Calculated properties

Task: estimate the EAM (force field) result for Fe3Co3Ni (I4mm) (remark: without LO-TO splitting).
Answer: highest-frequency Γ mode without LO–TO splitting 299 cm^-1

Task: estimate the PBEsol result for ordered Hf2CTe0.5Se0.5 (P-6m2) (remark: without LO-TO splitting).
Answer: highest-frequency Γ mode without LO–TO splitting 574 cm^-1